{"formula": "indium diffusion along the CSL heterointerface of Ir(111) and O-terminated low-quartz SiO2(0001)", "case": "13:4 heterointerface supercell, azimuthal angle 13.9°, misfit strain of -0.4% and -0.4% accommodated in SiO2", "xc": "PBEsol", "remark": "the same calculation in r2SCAN missed its lab check; an idealized interface; metastable, as the host can rebuild around the defect; may depend on the cell's width", "migration barrier of the In interstitial or interstitialcy (along [-101]) [eV]": 1.55, "migration barrier of the In interstitial or interstitialcy (along [1-21]) [eV]": 1.55}